First-principles data

* InGa3Se2S2 (P3m1), -1.5% uniaxial strain along [1-100]: PBE+D3(BJ) calculated VBM–CBM gap 1.05 eV